First-principles data

rev-vdW-DF2//r2SCAN+rVV10 run on bare Ru(0001), reaction Ru(tmm)(CO)3 → Ru(tmm)(CO)3* (between the inhibitors; Ru(tmm)(CO)3 = tricarbonyl(trimethylenemethane)ruthenium) at a full inhibitor layer of isopropanol (bound by iPrOH → C3H7O* + ½ H2; 3.8 per nm²), 1.57 nm² cell (remark: not checked against measurements; the top may be a constrained point on the way into the layer) finished: TS energy relative to separated reactants = 1.08 eV, activation barrier relative to the adsorbed state = 1.44 eV